crystal; symmetry; system; method; result
SmPdIn; P-62m; -; r²SCAN; "lowest plasmon energy 11.92 eV; width of the hyperbolic region 0.00 eV"
CaTe2O5; P2_1/c; p-type carriers; HSE06 + spin-orbit coupling; thermoelectric power at room temperature and a carrier density of 1e+21 cm⁻³ 104 uV/K
LaAgAuGe2; I-4m2; -; r²SCAN; "electric field gradient V_zz at Au -8.58 ×10²¹ V/m²; η_Q(Au) 0.00; absolute value of the nuclear quadrupole coupling constant of gold 113 MHz; highest Au NQR frequency 56.7 MHz"
SrLa2Pt; R-3m; -; r²SCAN; "absolute value of the nuclear quadrupole coupling constant of lanthanum 3.98 MHz; highest La NQR frequency 0.852 MHz; electric field gradient V_zz at Pt -1.59 ×10²¹ V/m²; η_Q(Pt) 0.00"